{"formula": "TiVSi₄", "sg": "F222, no. 22", "case": "(1 1 0) slab, 4.0 Å film", "xc": "PBEsol", "density of states within about 0.2 eV of the Fermi energy [states/eV per atom]": 0.667}
{"formula": "rutile WO₂", "sg": "P4₂/mnm, no. 136", "case": "(1 0 0) slab, 10.0 Å film", "xc": "PBEsol", "density of states within about 0.2 eV of the Fermi energy [states/eV per atom]": 0.331}
{"formula": "wurtzite Si₀.₅Ge₀.₅", "sg": "P6₃mc, no. 186", "case": "(10-10) slab, 6.8 Å film, hydrogen-capped", "xc": "PBEsol", "electron affinity χ [eV]": 3.56}
{"formula": "CdO", "sg": "F-43m", "case": "(110) surface, 10.8 Å film", "xc": "RPBE", "electron affinity χ [eV]": 5.05}
{"formula": "RuO2", "sg": "P42/mnm", "case": "(001) surface, 10.8 Å film", "xc": "PBE", "work function φ [eV]": 4.36, "lab value": "RuO2 (P42/mnm): work function = 4.9 eV"}
{"formula": "TiOF", "sg": "R-3m, no. 166", "case": "(0001) slab, 11.5 Å film", "xc": "PBEsol", "work function φ [eV]": 4.04}
{"formula": "W", "xc": "PBE", "lattice parameter along the a axis [Å]": 3.183, "density [g/cm³]": 18.94, "nearest-neighbor distance averaged over all atoms [Å]": 2.756, "minimum interatomic distance [Å]": 2.756, "lab value": "a = 3.165 Å (bcc, hydrogen annealed at 1400 C), density = 19.3 g/cm³ (bulk)"}
{"formula": "TaMoS₄", "sg": "P-6m2, no. 187", "case": "As substituting for S (next to 3 Ta), 25% As", "xc": "r2SCAN+rVV10", "remark": "doubtful", "density of states within about 0.4 eV of the Fermi energy [states/eV per atom]": 0.276}
{"formula": "In3GaPSb3", "sg": "Pmm2", "case": "neutral Sb vacancy (site 2 of 3), 32-atom cell, from the pure elements", "xc": "PBEsol", "remark": "doubtful: it includes the strain energy of another functional's geometry", "formation enthalpy [eV]": 2.22}
{"formula": "HfZrAs4", "sg": "Pmn21", "xc": "PET-OMat-S (machine-learned potential)", "arithmetic mean of the Voigt and Reuss shear moduli [GPa]": 66.44, "Young's modulus (Voigt–Reuss–Hill average) [GPa]": 166.2}
{"formula": "MoWO₄Cl₄", "sg": "Pm, no. 6", "xc": "rev-vdW-DF2", "calculated energy band gap [eV]": 1.93}
{"formula": "H₂Cd₂O₂BrCl", "sg": "P3m1, no. 156", "case": "S substituting for Br, 11.1% S", "xc": "PBEsol", "lattice parameter along the a axis [Å]": 3.681, "cell length c [Å]": 10.46, "mean distance between the dopant and its 6 nearest neighbours [Å]": 2.723, "relative change in volume per atom [%]": -0.266}